## ordered Sr0.5Ca0.5N2 (C2, monoclinic), uniaxially strained by +2% along [010]
LAK results
calculated band gap: 0.00 eV